According to r²SCAN, Ni2GaAs (P21/c) has a (ρλ)_max (worst transport axis) of 20.7 ×10⁻¹⁶ Ω m².
According to r²SCAN, HfFeRuGa (I-4m2) has a (ρλ)_max (worst transport axis) of 145 ×10⁻¹⁶ Ω m².
According to r²SCAN, Ti3TaAl2 (#164) has a (ρλ)_max (worst transport axis) of 17.4 ×10⁻¹⁶ Ω m².
According to r²SCAN, MnRh6Zn5 (#65) has a (ρλ)_max (worst transport axis) of 18.4 ×10⁻¹⁶ Ω m².
At the r²SCAN level, Fe6Ge2N (#123) shows a (ρλ)_max (worst transport axis) of 32.1 ×10⁻¹⁶ Ω m² and a transport spin polarization P_t of 23 %.
According to r²SCAN, Ca2PtGe2Si (#69) has a (ρλ)_max (worst transport axis) of 45.3 ×10⁻¹⁶ Ω m².
At the r²SCAN level, MnRuSi2 (#51) shows a (ρλ)_max (worst transport axis) of 18.6 ×10⁻¹⁶ Ω m² and a transport spin polarization P_t of -4 %.
According to r²SCAN, Sc3HfAs4 (#65) has a (ρλ)_max (worst transport axis) of 22.7 ×10⁻¹⁶ Ω m².
According to r²SCAN, NiAl5 (#123) has a (ρλ)_max (worst transport axis) of 12.9 ×10⁻¹⁶ Ω m².
At the r²SCAN level, Ca2MnIr2 (Immm) shows a (ρλ)_max (worst transport axis) of 37.9 ×10⁻¹⁶ Ω m² and a transport spin polarization P_t of 8 %.
At the r²SCAN level, CoNi9Ga2 (P4/mmm) shows a (ρλ)_max (worst transport axis) of 16.8 ×10⁻¹⁶ Ω m² and a transport spin polarization P_t of 42 %.
At the r²SCAN level, ScTi3N4 (#65) shows a (ρλ)_max (worst transport axis) of 8.74 ×10⁻¹⁶ Ω m².
According to r²SCAN, IrCuSn4 (#140) has a (ρλ)_max (worst transport axis) of 65.6 ×10⁻¹⁶ Ω m².
According to r²SCAN, Ba3Pd4Sn2 (#12) has a (ρλ)_max (worst transport axis) of 59.2 ×10⁻¹⁶ Ω m².
At the r²SCAN level, Ti4InGe7 (#119) shows a (ρλ)_max (worst transport axis) of 87.2 ×10⁻¹⁶ Ω m².
At the r²SCAN level, Ru5ZnSi4 (#123) shows a (ρλ)_max (worst transport axis) of 35.9 ×10⁻¹⁶ Ω m².
At the r²SCAN level, LaPtAlSi2 (#107) shows a (ρλ)_max (worst transport axis) of 25.5 ×10⁻¹⁶ Ω m².
At the r²SCAN level, La2Ni16Al (#160) shows a (ρλ)_max (worst transport axis) of 20.1 ×10⁻¹⁶ Ω m² and a transport spin polarization P_t of 61 %.
At the r²SCAN level, HfTa2N4 (Cmcm) shows a (ρλ)_max (worst transport axis) of 23.4 ×10⁻¹⁶ Ω m².
At the r²SCAN level, SrNi (#63) shows a (ρλ)_max (worst transport axis) of 42.5 ×10⁻¹⁶ Ω m².
At the r²SCAN level, Pt8AuB5 (C2/m) shows a (ρλ)_max (worst transport axis) of 25.3 ×10⁻¹⁶ Ω m².
At the r²SCAN level, YAuGa6 (#123) shows a (ρλ)_max (worst transport axis) of 38.7 ×10⁻¹⁶ Ω m².
At the r²SCAN level, Y3Co (Pnma) shows a (ρλ)_max (worst transport axis) of 64.2 ×10⁻¹⁶ Ω m².
According to r²SCAN, EuPt2InSi (P4/nmm) has a (ρλ)_max (worst transport axis) of 20.4 ×10⁻¹⁶ Ω m².